Calculated properties

Q: What does SevenNet-0 (machine-learned potential) give for InGa3Al4N8 (P3m1) (at 12 GPa)?
A: The mean atomic volume is 11.0 A^3/atom.

Q: What does PET-OMAD-S (machine-learned potential) give for B20 RuSi?
A: The mean atomic volume is 12.9 A^3/atom.

Q: What does DFT-HSE06 give for Lu3PtAu2 (P4/mmm)?
A: The mean atomic volume is 21.4 A^3/atom.

Q: What does PET-MAD-S 1.6 (machine-learned potential) give for ZrTiIr (Imma) ((001) plane strained biaxially by -0.5%)?
A: The mean atomic volume is 17.8 A^3/atom.